Calculated properties

1. LaIn2 (Fd-3m): PBEsol E_f -0.54 eV atom⁻¹
2. TaAu2Cu (P4/mmm): r2SCAN lattice parameter a 2.935 Å, lattice constant c 7.384 Å, D_calc 16.67 g/cm³, average distance from each atom to its closest neighbor 2.735 Å
3. Al2Sc3N5 (Immm): PET-OMAD-S (machine-learned potential) bulk modulus K 218 GPa
4. AgPd5Te (P4/mmm): optB88-vdW average volume per atom 18.0 Å3/atom